Calculated properties

KPb [I4_1/acd]
functional: DFT (r2SCAN)
aa component of the lattice thermal conductivity tensor at 300 K (BTE with r2SCAN force constants): 0.34 W/(m K)
component of the lattice thermal conductivity tensor along b at 300 K (DFT-r2SCAN, BTE): 0.34 W/(m K)
c-axis phonon thermal conductivity κ_ph at T = 300 K (Boltzmann transport equation, r²SCAN meta-GGA): 0.33 W/(m K)
phonon MFP at 50% of cumulative κ_L at 300 K from the Boltzmann transport equation with r2SCAN: 25.2 nm
direction-averaged phonon thermal conductivity of the isotopically pure crystal at 300 K from the Boltzmann transport equation with r2SCAN: 0.34 W/(m K)
four-phonon contribution to the total scattering rate of heat-carrying phonons at 300 K (BTE, r2SCAN): 11.8 %

chalcopyrite ZnGeP2 [I-42d]
functional: strained cells' stresses (r²SCAN)
longitudinal modulus used as AMSET input: 158 GPa